Computed values

* La4Ge3 (I-43d): r²SCAN+rVV10 particle elongation (Gibbs–Wulff construction) 1, flatness of the Wulff polyhedron 1, weighted surface energy γ̄ (Wulff shape) 1.15 J/m2, 5 nm particle formation energy -0.723 eV/atom, sphericity (Wulff construction) 0.98, A({100})/A_total from the Wulff construction 6.1 %
* Sc3Se (Cmcm): r²SCAN+rVV10 particle elongation (Gibbs–Wulff construction) 1.05, flatness of the Wulff polyhedron 1.147, Wulff area ratio A_{hkl}/A_total for the dominant form 26 %, weighted surface energy γ̄ (Wulff shape) 1.27 J/m2, 5 nm particle formation energy -0.704 eV/atom, sphericity (Wulff construction) 0.95
* Zr2Se3 (C2/m): r2SCAN meta-GGA particle elongation (Gibbs–Wulff construction) 1.1, flatness of the Wulff polyhedron 1.06, Wulff area ratio A_{hkl}/A_total for the dominant form 34 %, weighted surface energy γ̄ (Wulff shape) 0.54 J/m2, 5 nm particle formation energy -1.472 eV/atom, sphericity (Wulff construction) 0.88
* aluminum monotelluride (AlTe) (I4/mmm): r²SCAN+rVV10 particle elongation (Gibbs–Wulff construction) 1, flatness of the Wulff polyhedron 1.28, Wulff area ratio A_{hkl}/A_total for the dominant form 76 %, weighted surface energy γ̄ (Wulff shape) 0.248 J/m2, 5 nm particle formation energy -0.204 eV/atom, sphericity (Wulff construction) 0.91
* Cs3Sb2Br9 (P-3m1): r²SCAN+rVV10 particle elongation (Gibbs–Wulff construction) 1, flatness of the Wulff polyhedron 1.21, Wulff area ratio A_{hkl}/A_total for the dominant form 46 %, weighted surface energy γ̄ (Wulff shape) 0.17 J/m2, 5 nm particle formation energy -1.297 eV/atom, sphericity (Wulff construction) 0.89
* Ir3TaMg2 (Cmmm): r2SCAN meta-GGA particle elongation (Gibbs–Wulff construction) 1.03, flatness of the Wulff polyhedron 1.06, weighted surface energy γ̄ (Wulff shape) 2.199 J/m2, 5 nm particle formation energy -0.383 eV/atom, sphericity (Wulff construction) 0.94
* MnCo2Al8 (Cmmm): r2SCAN meta-GGA (remark: with most of the surface rearranged) particle elongation (Gibbs–Wulff construction) 1.01, flatness of the Wulff polyhedron 1.045, Wulff area ratio A_{hkl}/A_total for the dominant form 27 %, weighted surface energy γ̄ (Wulff shape) 1.36 J/m2, 5 nm particle formation energy 0.009 eV/atom, sphericity (Wulff construction) 0.95
* Ca5Ge3 (I4/mcm): r²SCAN+rVV10 particle elongation (Gibbs–Wulff construction) 1, flatness of the Wulff polyhedron 1.03, Wulff area ratio A_{hkl}/A_total for the dominant form 35 %, weighted surface energy γ̄ (Wulff shape) 0.912 J/m2, 5 nm particle formation energy -0.547 eV/atom, sphericity (Wulff construction) 0.95
* Pd8Cr (I4/mmm): r2SCAN meta-GGA particle elongation (Gibbs–Wulff construction) 1.07, flatness of the Wulff polyhedron 1, Wulff area ratio A_{hkl}/A_total for the dominant form 52 %, weighted surface energy γ̄ (Wulff shape) 1.64 J/m2, 5 nm particle formation energy 0.114 eV/atom, sphericity (Wulff construction) 0.94
* Fe11Co5 (P4/mmm): r2SCAN meta-GGA particle elongation (Gibbs–Wulff construction) 1, flatness of the Wulff polyhedron 1.001, weighted surface energy γ̄ (Wulff shape) 2.77 J/m2, 5 nm particle formation energy 0.091 eV/atom, sphericity (Wulff construction) 0.97
* Pt3Y5 (P6_3/mcm): r²SCAN+rVV10 particle elongation (Gibbs–Wulff construction) 1, flatness of the Wulff polyhedron 1.24, Wulff area ratio A_{hkl}/A_total for the dominant form 29 %, weighted surface energy γ̄ (Wulff shape) 1.278 J/m2, 5 nm particle formation energy -0.794 eV/atom, sphericity (Wulff construction) 0.97
* C14 Al2Hf (P6_3/mmc): r²SCAN+rVV10 particle elongation (Gibbs–Wulff construction) 1.07, flatness of the Wulff polyhedron 1, Wulff area ratio A_{hkl}/A_total for the dominant form 25 %, weighted surface energy γ̄ (Wulff shape) 1.99 J/m2, 5 nm particle formation energy -0.253 eV/atom, sphericity (Wulff construction) 0.98